Crystal	Symmetry	Method	Result
V3MoO8	C2/m, monoclinic	r2SCAN	unit-cell edge length a 9.221 Å; b lattice parameter 5.768 Å; unit-cell edge length c 4.603 Å; mass per unit volume 5.111 g/cc; average distance from each atom to its closest neighbor 1.933 Å; angle between the a and c axes of the conventional cell 90.74 deg
LiMgNiF6	P-31c	PBE+U	volume per atom 10.6 Å^3/atom